Computed values

Q: What does PBEsol, at 300 K with vibrations give for full-Heusler Fe2VAl?
A: The mean atomic volume at T = 300 K from the PBEsol functional with lattice vibrations is 11.31 Å³/atom.

Q: What does PBEsol, at 300 K with vibrations give for MgAl3 (Pm-3m)?
A: The mean atomic volume at T = 300 K from the PBEsol functional with lattice vibrations is 17.80 Å³/atom.